Computed values

Formula, System, Functional, Remark, "ΔΔE_TS (covered − clean, each vs. gas phase) [eV]"
the reaction Mo(CH2CHCH2)Cp(CO)2* + O* → Mo(cyclo[CCHCHCHCH])(CH2CHCH2)(CO)2* + OH* on Mo(110) precovered with 4.6 O per nm², 1.75 nm² cell, rev-vdW-DF2, "this method missed its lab check on clean surfaces' barriers; the barrier may be too high, as the path starts above the reactants' lowest state; the clean surface's cell may differ in width", 1.08
reaction Zn(C2H5)2* → Zn(C2H5)* + C2H5* on Ir(111) precovered with 2.5 Me-amd per nm², "1.61 nm² cell, Me-amd: N,N'-dimethylacetamidinate", r2SCAN+rVV10//rev-vdW-DF2, the same calculation in rev-vdW-DF2 missed its lab check on clean surfaces' barriers; the saddle is mainly another motion than the bond's breaking; the clean surface's cell may differ in width, 0.91
reaction Al(CH3CH(CH2)CH3)3* → Al(CH3CH(CH2)CH3)2* + CH3CH(CH2)CH3* on Al-terminated RuAl(100) precovered with 2.5 (Cp) per nm², slab cell with a surface area of 1.61 nm², optB88-vdW//rev-vdW-DF2, the same calculation in rev-vdW-DF2 missed its lab check on clean surfaces' barriers; the clean surface was searched harder than the layer; it binds differently on the clean surface, 0.68
"CH3CH2I* → C2H5* + I* on Ru(0001) with 1.3 2,4-dimethylpentadienyl ligands per nm² preadsorbed", "1.59 nm² cell, dmpd: 2,4-dimethylpentadienyl", RPBE//rev-vdW-DF2, the clean surface's cell may differ in width; further bonds break past the saddle, 0.28
elementary step SiH4* → SiH3* + H* on the Co/Si-terminated CoSi(100) surface precovered by 1.3 iPr-amd nm⁻², "1.56 nm² cell, iPr-amd: N,N'-diisopropylacetamidinate", RPBE//rev-vdW-DF2, the saddle has no imaginary mode on a rigid slab; the saddle is mainly another motion than the bond's breaking; the clean surface's value is doubtful; the clean surface's cell may differ in width, 0.16
Rh(PF3)(a) → Rh(a) + PF3(a) step on the Rh(111) slab with a pre-existing P adlayer of 6.0 atoms per nm², slab cell with a surface area of 1.01 nm², optB88-vdW//rev-vdW-DF2, "the same calculation in rev-vdW-DF2 missed its lab check on clean surfaces' barriers; the barrier may be too high, as the path starts above the reactants' lowest state; the clean surface's value is doubtful", -0.41
"SiH2I2(ads) → SiHI2(ads) + H(ads) on Si-terminated NiSi2(111), PF3-precovered at 1.7 nm⁻²", slab cell with a surface area of 1.15 nm², rev-vdW-DF2, this method missed its lab check on clean surfaces' barriers; it binds differently on the clean surface, -0.13
reaction Ni(tmeda)Cl2* → Ni(tmeda)Cl* + Cl* on Ni/Si-terminated NiSi(111) precovered with 3.9 I per nm², "1.54 nm² cell, tmeda: tetramethylethylenediamine", rev-vdW-DF2, this method missed its lab check on clean surfaces' barriers; it binds differently on the clean surface, 0.90